Calculated properties

crystal; case; method; remark; energy to press the molecule through the layer, relative to the gas [eV]
MoOF4 adsorbed on Mo(110) precovered with 10.7 CO per nm²; 1.12 nm² cell; RPBE//rev-vdW-DF2; "a rough estimate, and no saddle; the path's top lies elsewhere"; 2.93